According to binary-encounter-Bethe (BEB) theory on Hartree-Fock orbitals with an ωB97M-V threshold, gaseous ZnCl(hmds) (name: (bis(trimethylsilyl)amido)chlorozinc) (remark: not checked against measurements) has a total electron impact ionisation cross-section at 10 eV of 0.191 Å², a total electron impact ionisation cross-section at 12 eV of 0.626 Å², a total electron impact ionisation cross-section at 15 eV of 3.08 Å², a total electron impact ionisation cross-section at 20 eV of 10.1 Å², a total electron impact ionisation cross-section at 30 eV of 20.1 Å² and a total electron impact ionisation cross-section at 50 eV of 28.4 Å². At the binary-encounter-Bethe (BEB) theory on Hartree-Fock orbitals with an ωB97M-V threshold level, gaseous Ir(OH)3 (name: trihydroxoiridium) (remark: not checked against measurements; Hartree-Fock's electronic state may differ from DFT's) shows a total electron impact ionisation cross-section at 10 eV of 0.143 Å², a total electron impact ionisation cross-section at 12 eV of 0.496 Å², a total electron impact ionisation cross-section at 15 eV of 1.31 Å², a total electron impact ionisation cross-section at 20 eV of 3.20 Å², a total electron impact ionisation cross-section at 30 eV of 6.44 Å² and a total electron impact ionisation cross-section at 50 eV of 9.40 Å². At the binary-encounter-Bethe (BEB) theory on Hartree-Fock orbitals with an ωB97M-V threshold level, gaseous Os(OH)4 (name: tetrahydroxoosmium) (remark: not checked against measurements; its ionization threshold is unsure; Hartree-Fock's electronic state may differ from DFT's; a ground state's spin is unsure) shows a total electron impact ionisation cross-section at 10 eV of 0.0502 Å², a total electron impact ionisation cross-section at 12 eV of 0.187 Å², a total electron impact ionisation cross-section at 15 eV of 0.787 Å², a total electron impact ionisation cross-section at 20 eV of 2.77 Å², a total electron impact ionisation cross-section at 30 eV of 6.36 Å² and a total electron impact ionisation cross-section at 50 eV of 9.82 Å². At the binary-encounter-Bethe (BEB) theory on Hartree-Fock orbitals with an ωB97M-V threshold level, gaseous SiMe(vinyl) (name: methyl(vinyl)silicon) (remark: not checked against measurements) shows a total electron impact ionisation cross-section at 10 eV of 0.580 Å², a total electron impact ionisation cross-section at 12 eV of 1.38 Å², a total electron impact ionisation cross-section at 15 eV of 2.75 Å², a total electron impact ionisation cross-section at 20 eV of 5.36 Å², a total electron impact ionisation cross-section at 30 eV of 8.88 Å² and a total electron impact ionisation cross-section at 50 eV of 11.4 Å².